Calculated properties

| formula | symmetry | method | real part ε1 of the complex permittivity for 633 nm light | ε2 at 633 nm |
|---|---|---|---|---|
| Ge₄NiY₂ | Amm2, no. 38 | r²SCAN | 5.3 | 20 |
| MgZr3NiIr2Al2 | Amm2 | r²SCAN | 0.78 | 26 |
| BaSn₂Zn₂ | P4/nmm, no. 129 | r²SCAN | 7.4 | 23 |
| Ca₂Pd₅ScZn₂ | P4/mbm, no. 127 | r²SCAN | -5.5 | 10 |